Calculated properties

We ran r²SCAN with semicore states on a Ga atom (bonded to 5 O at 1.85 to 2.09 Å) in amorphous indium gallium oxide with an atomic In:Ga ratio of 1:1 (pristine structure from quench run 6) (remark: such values missed their lab check; a learned potential made the glass) and found that its quadrupole interaction constant C_Q of the ⁷¹Ga nucleus is -18.2 MHz. We ran HISS on Sc on Si's site next to a vacancy of C in 4H-SiC (P63mc) (on the hexagonal site of C and the quasi-cubic site of Si, net spin 0 μB at charge -1 and 1 μB at charge -2) (remark: the spin is unsure; a lower electronic state was found; such values missed their lab check) and found that its emission FWHM at 0 K for hole capture in charge state -2 is 0.41 eV. When the gas-phase dissociation Mo(NCMe)2⁻ → Mo(NCMe)⁻ + MeCN (NCMe: acetonitrile) is calculated with ωB97M-V//ωB97X-D3(BJ) (remark: not checked against measurements; the ion may have a lower form; a ground state's spin is unsure), the energy of dissociation at 0 K is 2.31 eV. We ran DFT (PBEsol) on ZrO2 with the antipolar Pbca structure (film constrained in plane to the (011) net of the polar phase, biaxially strained by -2%, in its own energetically favored orientation) (remark: not checked against measurements) and found that its smallest pseudocubic lattice constant is 5.031 Å, its intermediate edge length of the pseudocubic cell is 5.063 Å and its longest pseudocubic lattice parameter is 5.152 Å. When a Ga atom (bonded to 4 O; 3.96 Å from the defect) at an O vacancy (charge 0; the missing O was bonded to 1 In and 2 Ga; nearest metals In at 1.6 Å, Ga at 1.7 Å, Ga at 2.2 Å, Zn at 3.4 Å and Zn at 3.5 Å) in amorphous In-Ga-Zn oxide (In:Ga:Zn = 2:1:1) is calculated with DFT (r2SCAN) (remark: such values missed their lab check; a learned potential made the glass), the quadrupole interaction constant C_Q of the ⁷¹Ga nucleus is -11.9 MHz and the quadrupole asymmetry parameter η is 0.73. When the complex formed by substitutional N and substitutional Sn in silicon (M_tot = 1 μ_B at q = 0, M_tot = 0 μ_B at q = -1) is calculated with DD-r²SCAN + one-dimensional multiphonon theory with HSE06 coupling (remark: such values missed their lab check badly, and real capture can be far faster), the direct multiphonon electron capture cross-section at room temperature, charge state 0 is 8.5e-14 cm². When an O atom (bonded to 2 In and 2 Zn; 3.07 Å from the defect) at an O vacancy holding two H (charge 0; as two H on metals; the missing O was bonded to 4 Zn; nearest metals Zn at 1.9 Å, Zn at 1.9 Å, Zn at 1.9 Å, Zn at 2.2 Å and Ga at 3.5 Å) in amorphous indium gallium zinc oxide with an atomic ratio of In:Ga:Zn = 5:1:6 is calculated with DFT (r2SCAN) (remark: not checked against measurements; a learned potential made the glass; with the core hole its sign may differ), the O 1s binding energy shift in the initial-state approximation, relative to the O mean in the pristine film is 0.07 eV and the defect-induced initial-state shift in the O 1s binding energy of the same atom is -0.07 eV. We ran RPBE//rev-vdW-DF2 on the reaction 7/6 [Al(N(CH3)2)3]2(g) + TiI4(g) → TiAl(s) + 4/3 AlI3(g) + 7/2 HN(CH3)2(g) + 7/2 CH3NCH2(g) (remark: this method missed its lab check, putting depositions too far uphill) and found that its E_elec(products) − E_elec(reactants) is 5.21 eV, its reaction free energy ΔG(T = 200 °C, pi = 1 bar for each gas) is -0.25 eV, its reaction free energy ΔG(T = 300 °C, pi = 1 bar for each gas) is -1.30 eV and its reaction free energy ΔG(T = 400 °C, pi = 1 bar for each gas) is -2.34 eV. We ran hybrid DFT (HSE06) on Al on Zr's site next to Ti on Hf's site in HfZrO4 (Pc) (polar orthorhombic phase, Hf and Zr in alternate (001) planes, charge 0, spin 1/2, about C1 symmetry, nucleus: Zr with 7 O at 2.03 to 2.46 Å, 2.46 Å from the atom with the most spin) (remark: a lower, rearranged state exists) and found that its ⁹¹Zr nuclear quadrupole coupling constant (NQCC) is -36.6 MHz, its η is 0.50, its local spin population from Voronoi analysis is -0.007 electrons, its local s-channel spin population (PAW-sphere projection) is -0.001 electrons and its atomic d spin population ρd (PAW sphere) is -0.005 electrons. When the band of the N-H stretch of hydrogen-bonded NH2 bonded to Hf and Si (the lower in wavenumber of 2 such; one mode per cell) at the reacting site after the step N-HfCl3* + NH3 → N-HfCl2(NH2)* + HCl (earlier: HfCl4 binds at N-H and loses Cl as HCl) on β-Si3N4(0001) with surface densities of 6.0 nm⁻² for NH2 and 6.0 nm⁻² for NH (supercell cross-section 1.5 nm²) is calculated with DFT (PBEsol) (remark: the product may have lower forms), the bond length averaged over the stretching bonds is 1.052 Å. When an Os-on-Si substitution in alpha-quartz silicon dioxide (charge -1, spin 3/2, about C2 symmetry, nucleus: O with 1 Si at 1.60 Å and 1 Os at 1.93 Å, 1.93 Å from the atom with the most spin, mean of 2 alike) is calculated with hybrid DFT (HSE06), the smallest-magnitude principal value of the ¹⁷O hyperfine tensor is -3.75 MHz, the oxygen-17 hyperfine interaction tensor eigenvalue with the middle absolute value is 7.91 MHz, the ¹⁷O HFC principal value Aii (greatest in magnitude) is -8.69 MHz and the core correction A1c to the ¹⁷O Fermi-contact hyperfine coupling is 6.60 MHz. When a free-standing (101) slab of tetragonal (P42/nmc) Hf0.5Zr0.5O2 with 6 cation layers (3.6 × 3.6 × 5.2 Å indexing cell, Hf,Zr alternating planes, bare, 2 Nd_Hf with 1 V_O per 45 Å² cell, surface-cation-layer dopants) is calculated with r²SCAN+rVV10 (remark: this method missed its lab check; the doped film is only metastable; includes the doped film's leaving its phase with the dopants in the middle), the E_seg relative to the middle of the film (negative means favorable) is -0.594 eV per Nd.